Computed values

compound	symmetry	case	method	remark	formation energy E_f [eV]
Ga4Te3Se	P3m1, #156	Se_Ga× center (site 4 of 4), biaxially strained by +2.25% in the (0001) plane, supercell of 32 atoms, pure-element chemical potentials	PBE+D4	doubtful: it includes the strain energy of another functional's geometry	1.5
MoW3S8	P-6m2, #187	Mo_W× center (site 2 of 2), relative to the pure elements, supercell of 48 atoms	rev-vdW-DF2	doubtful: it includes the strain energy of another functional's geometry	-0.3
Co4NbTi	F-43m, #216	V_Co× center, relative to the pure elements, supercell of 24 atoms	MACE-MPA-0 (machine-learned potential)	-	2.0
SnHfS2Se2	-	V_Hf× center in a sheet, relative to the pure elements, supercell of 36 atoms	GGA-PBE	doubtful: it includes the strain energy of another functional's geometry	5.9
SnGeSiN4	Pm, #6	Ge_Sn× center (site 1 of 2), relative to the pure elements, supercell of 28 atoms	GGA-PBEsol	-	-1.5
antimony trisulfide	R-3m, #166	V_S× center (3-fold site), 35-atom supercell, S-rich conditions	MACE-MPA-0 (machine-learned potential)	doubtful: it includes the strain energy of another functional's geometry	1.0
AlGaAsSb	Pm, #6	V_As× center (site 2 of 2), relative to the pure elements, supercell of 32 atoms	PBE+D3(BJ)	doubtful: it includes the strain energy of another functional's geometry	3.1
TaC	P63mc	neutral C interstitial, 32-atom cell, Ta-rich	PET-OMat-S (machine-learned potential)	-	2.2
gallium nitride	-	Cu_i× center, 36-atom supercell, Ga-rich conditions	r²SCAN	doubtful: it includes the strain energy of another functional's geometry	5.8
tetrataenite (FeNi)	-	O_i× center, 32-atom supercell, Ni-rich conditions	GGA-PBEsol	-	0.4
Zr4Pd2O	Fd-3m	neutral H interstitial, 28-atom cell, from the pure elements	AM05	doubtful: it includes the strain energy of another functional's geometry	-0.4
ZrHfC2	Pmmn, #59	V_Zr× center, relative to the pure elements, supercell of 32 atoms	GGA-PBE	doubtful: it includes the strain energy of another functional's geometry	8.8
Ga4InP5	Imm2, #44	In_Ga× center (site 2 of 2), relative to the pure elements, supercell of 30 atoms	LDA	doubtful: it includes the strain energy of another functional's geometry	0.3
Al2GaInSe6	R3, #146	H_i× center, relative to the pure elements, supercell of 30 atoms	MS2	doubtful: it includes the strain energy of another functional's geometry	1.4
Ag3Au5	I4/mmm	neutral Au vacancy (next to 4 Ag and 8 Au), 32-atom cell, Au-rich	SevenNet-0 (machine-learned potential)	-	0.6
Ti3ZrN4	Cmmm, #65	N_i× center, relative to the pure elements, supercell of 32 atoms	SevenNet-0 (machine-learned potential)	-	2.0
α-quartz germanium dioxide	P3121, #152	V_Ge× center, 27-atom supercell, Ge-rich conditions	r²SCAN	doubtful: it includes the strain energy of another functional's geometry	12.2
bismuth monotelluride	P-3m1, #164	V_Bi× center (site 2 of 3), 36-atom supercell, Bi-rich conditions	MACE-MPA-0+D3(BJ) (machine-learned potential)	-	1.4
gallium antimonide	-	V_Ga× center, 32-atom supercell, Ga-rich conditions	PW91	doubtful: it includes the strain energy of another functional's geometry	2.1
Al2GaPAs2	Cm, #8	P_Ga× center, relative to the pure elements, supercell of 36 atoms	r²SCAN	-	2.9
Sc2InAlN4	Pmmm	neutral In-on-Sc antisite, 32-atom cell, from the pure elements	revPBE	doubtful: it includes the strain energy of another functional's geometry	4.6
Zr4CuLiS8	I-4m2, #119	Cu_S× center (next to 1 Li and 3 Zr), relative to the pure elements, supercell of 28 atoms	r²SCAN	doubtful: it includes the strain energy of another functional's geometry	4.6
silver	-	Ag_i× center, relative to the pure elements, supercell of 27 atoms	SCC-DFTB (tight binding)	-	2.3
H2CdO2	P-3m1	neutral O vacancy, under +1% of biaxial strain in the (0001) plane (on the ordered crystal's own axes), 45-atom cell, from the pure elements	MACE-MPA-0+D3(BJ) (machine-learned potential)	-	3.9